GaAlAs₂ (gallium aluminum arsenide) (P3m1), tin-for-gallium substitution (site 3 of 3), on 1 of 9 sublattice sites by LDA (remark: doubtful: it includes the strain energy of another functional's geometry) -> substitutional energy 1.28 eV
ThRu₂Ge₂ (thorium ruthenium germanide) (I4/mmm), tin-for-germanium substitution, on 1 of 10 sublattice sites by PET-MAD-S 1.6 (machine-learned potential) -> substitutional energy 1.07 eV